DFT results

Task: estimate the DFT (r2SCAN) result for Zr2Ta8Mn9 (I4/mmm).
Answer: volume 15.3 Å³ per atom